First-principles data

rMS-RPBEl predicts that a silicon substitutional on phosphorus (site 2 of 2) in Ga<sub>4</sub>P<sub>3</sub>Sb (space group I-42m, tetragonal) (substituted fraction x = 1/12) (remark: doubtful) has a net spin magnetic moment per cell of 0.263 μB and a highest spin magnetic moment among all atomic sites of 0.038 μB.

PET-OMat-S (machine-learned potential) gives a (111)-oriented surface of magnesium rhodium carbide (Mg<sub>2</sub>Rh<sub>6</sub>C) (space group Fm-3m, cubic) (18.1 Å thin film) a surface energy σ of 1.67 J/m^2.

rev-vdW-DF2 predicts that Ga substituting for Hf in 1T-HfTe2 (space group P-3m1) (1 in 9) has a density of states within about 0.4 eV of the Fermi energy of 0.296 states/eV per atom.

r²SCAN+SOC predicts that a chlorine substitutional on phosphorus in tantalum cobalt phosphide (TaCo<sub>2</sub>P<sub>2</sub>) (space group P-3m1, trigonal) (substituted fraction x = 1/12) has a density of states within about 0.4 eV of the Fermi energy of 0.570 states/eV per atom.

DFT-r2SCAN predicts that Ag substituting for Al (site 3 of 3) in RuAl6 (space group Cmcm) (1 in 24) has a density of states within about 0.4 eV of the Fermi energy of 0.252 states/eV per atom.

MS-PBEl gives the (101) surface of L10 VIr (space group P4/mmm) (17.4 Å film) a density of states within about 0.2 eV of the Fermi energy of 0.679 states/eV per atom.

MS0 gives a two-dimensional (2D) nanosheet of TeAsCl (space group P3m1, trigonal) (layer count 1) (remark: doubtful) a conduction band minimum below the vacuum level of 3.63 eV.

WC predicts that a slab cut parallel to the (111) plane of Sr-Rh compound Sr<sub>2</sub>Rh (approx. thickness 8 Å, La instead of the outermost Sr) has a work function φ of 2.66 eV.

HSE12s predicts that Ti<sub>3</sub>Ni<sub>3</sub>Ge<sub>2</sub>Si (10-10) (space group P-62m, hexagonal) (10.7 Å thin film) (remark: doubtful: it includes the strain energy of another functional's geometry) has a surface energy σ of 2.43 J/m^2.

PBEsol+D3(BJ) predicts that a bromine substitutional on tellurium (next to 1 Bi and 5 Sb) in a sheet of BiSb<sub>3</sub>Se<sub>4</sub>Te<sub>2</sub> (substituted fraction x = 1/4) has a work function φ of 4.66 eV.

DFT (LDA) predicts that a neutral silicon-site vacancy in Zr<sub>2</sub>Cu<sub>2</sub>GeSiSb<sub>2</sub> (space group P-4m2, tetragonal) (simulation box of 32 atoms) has a density of states within about 0.4 eV of the Fermi energy of 0.269 states/eV per atom.

r²SCAN+SOC gives SrRu2Ge2 (space group Fddd) a V/N of 20.5 Å3/atom.